Simulation summary

Task: estimate the Stillinger-Weber (force field) result for CdZn5Se4S2 (space group No. 157).
Answer: shear modulus (Hill average) 35.24 GPa, Young's modulus (Hill average) 92.21 GPa, elastic constant C11 132.6 GPa, elastic constant C12 60.14 GPa, elastic constant C13 51.24 GPa and elastic constant C33 130.7 GPa

Task: estimate the PET-MAD-S 1.6 (machine-learned potential) result for Na8Mo2N4SO3 (space group No. 1).
Answer: shear modulus (Hill average) 18.94 GPa, Young's modulus (Hill average) 49.23 GPa, highest zone-centre vibration of the computed cell 915.4 cm⁻¹, Poisson's ratio (Hill average) 0.299, longitudinal speed of sound in a polycrystal 4.758 km/s and transverse speed of sound in a polycrystal 2.546 km/s